{"compound": "intermetallic Y6RhZn5", "space_group": "C2/m, monoclinic", "system": "substitutional Au impurity at the Zn site (AuZn) (next to 8 Y and 6 Zn), on 1 of 15 sublattice sites", "method": "r²SCAN", "near-Fermi-level density of states (DOS, window half-width ≈ 0.4 eV) [states/eV per atom]": 0.599}
{"compound": "Zn2STe", "space_group": "P3m1", "system": "neutral Zn vacancy (site 4 of 8), 48-atom cell", "method": "N12", "remark": "doubtful", "net spin magnetic moment per cell [μ_B]": 0.322, "maximum atom-resolved spin moment [μ_B]": 0.050}